Within LDA, SI [Aea2] (remark: doubtful: it relaxed to a cell whose proportions differ from the given one's by over 8%) is found to have an average electron effective mass of 0.63 m₀.

Within LDA, CdMnSe2 [Pm] (+3% biaxial strain in the (100) plane) is found to have an average electron effective mass of 0.13 m₀.

Within PBEsol, Ba1 O6 Pb1 Zr2 [Amm2] is found to have an average electron effective mass of 0.62 m₀.

Within optB88-vdW, silica (SiO2) [P6_222] (biaxially strained by +3% in the (0001) plane) is found to have an average electron effective mass of 0.52 m₀. In experiments on SiO2 (amorphous), the electron mass is 0.5 m_e (film, tunnelling effective mass, thermally grown thin oxide, Fowler-Nordheim tunnelling).